DFT results

[transition-state theory on rev-vdW-DF2 on r2SCAN+rVV10 geometries] Si28B6P4O75 model of BPSG with three B and two P for every 14 Si, one Cl2 molecule (remark: not checked against measurements; the glass is a bond-switching model; may hold only below about 10^5 Pa; uncertain by an order of magnitude or more; a real film may be far more permeable; in some cells a lower path may be missing): log10 of the permeability in mol/(m s Pa) (dilute gas, 25 °C, median over 5 cells) = -40.1